Computed values

bare (-111)-oriented monoclinic HfO2 surface, one impact of a neutral 25 eV Ar atom, incidence at 30° to the normal, projectile path 1.97 Å from O 1.0 Å under the surface top and 0.48 Å from Hf 1.5 Å under the surface top, 0 K slab, depths from the highest atom of the host, negative above it / r²SCAN molecular dynamics (remark: one trajectory, not a mean) / net potential-energy increase ΔEp after 134.3 fs 7.55 eV / net potential-energy increase ΔEp after 218.3 fs 5.33 eV